Simulation summary

Crystal & Space group & System & Theory & Remark & Result \\
\hline
cyclo[CH2CH2CH2CHCH] adsorbed on Al-terminated NiAl(100) & - & - & detailed balance with unit sticking on rev-vdW-DF2 & this method missed its lab check on binding energies & log10(k_des/s⁻¹) at 200 °C -1.3; log10(k_des/s⁻¹) at 300 °C 2.1; log10(k_des/s⁻¹) at 400 °C 4.4 \\
Ge4SeS3 & P-1 & Br on S's site, an ordered alloy, on the 2i site with 3 Ge neighbours at a mean 2.44 Å, with the pure elements as reservoirs & HSE & not checked against measurements & defect formation energy E^f for a mid-gap Fermi level 0.51 eV; most stable charge state with the Fermi level at midgap 1 e; formation energy (charge +1, Fermi level at VBM) -0.30 eV; formation energy (charge -1, Fermi level at VBM) 2.58 eV \\
hydroxylated monoclinic HfO2(001) slab carrying 7.6 bridging OH groups per square nanometer & - & band of the bend of OH bonded to two Hf (mixed with the symmetric Hf-O stretch of O bonded to two Hf; the 5th highest in wavenumber of 5 such; one mode per cell) at the reacting site after the step O-H* + (O)2HfCl2* → (O)3HfCl* + HCl (earlier: HfCl4 binds at O-H and loses Cl as HCl, then the grafted group loses Cl as HCl to another O-H; one surface proton had also moved), 1.1 nm² cell & rev-vdW-DF2 & not checked against measurements; the product may have lower forms; less sure, as it couples to atoms that were held & absolute IR intensity A per cell (E-field perpendicular to the surface) 34 km/mol \\
the gas-phase protolysis Hf(NH2)I3 + NH3 → Hf(NH2)2I2 + HI & - & - & ωB97X-D3(BJ) & - & ΔS of reaction at 1 bar and 298 K -7.9 J/(mol K); zero-point vibrational energy contribution to the heat of reaction -12.2 kJ mol⁻¹ \\
non-crystalline In-Ga oxide of metal composition In:Ga = 2:1 & - & O atom (bonded to 2 In and 2 Ga; 2.52 Å from the defect) at interstitial H (charge -1; as H on metal; nearest metals Ga at 1.7 Å, In at 1.9 Å, In at 2.9 Å, In at 3.2 Å and Ga at 3.6 Å) & HSE06 on r²SCAN geometries & such values missed their lab check; a learned potential made the glass; usually not the lowest form at this charge & ¹⁷O QCC (C_Q) -2.21 MHz \\
wet-etch step in which H3PO4 in water breaks the Ga-N bond of the GaN cluster model GaCl2(H2O)-NH2 & - & 3 further explicit waters, etchant at 1 mol/L, a path on which the metal first binds the new group & LC-ωPBE-D3(BJ)/SMD//B3LYP-D4 & this method missed its lab check; the change with temperature is unreliable; the metal has fewer neighbors than in many solids, so may react far more easily than its film; the metal may hold too few waters; ωB97M-V's barriers on metals are below measured ones & log10 of the Eyring rate constant per bond (s⁻¹) at 80 °C and 1 M etchant 5.1; log10 of the Eyring rate constant per bond (s⁻¹) at 160 °C and 1 M etchant 4.7 \\
Ru(EtCp)2 adsorbed on bare Ge(100), with buckled dimers (p(2×2)) & - & coverage 0.78 per nm², intact & rev-vdW-DF2//r²SCAN+rVV10 & the same calculation in r2SCAN+rVV10 missed its lab check; partly dissociated, with a bond stretched by over 18% & E_ads (negative for stable adsorption) -1.27 eV \\
Si vacancy near the interface of pseudomorphic Si0.75Ge0.25 on Si(001) & - & 3.4 Å into the Si0.75Ge0.25 from interface 1 & r²SCAN & one site in one model; one charge is only metastable; the same calculation in HSE06 missed its lab check & (+2/+1) charge transition level above the VBM of Si0.75Ge0.25 -0.26 eV \\